Simulation summary

We ran SOGGA on intermetallic Y<sub>4</sub>Cu<sub>2</sub>ZnGa in No. 166 and found that its E<sub>form</sub> is -0.3 eV/atom.